First-principles data

Within r²SCAN+rVV10, charge-compensated Ba-doped tetragonal HfO2 (P42/nmc) with Ba on 3.12% of cation sites and vacancies on 1.56% of O sites (clamped to the polar phase's (001) plane at +1% biaxial strain, in its own lowest orientation, one quasi-random Hf31BaO63 cell) (remark: the tetragonal cell is distorted, and is tetragonal only on average) is found to have a Q_Bader(Ba), mean of 1.55 e, a Q_Bader(Hf), mean of 2.73 e and a Q_Bader(O), mean of -1.37 e.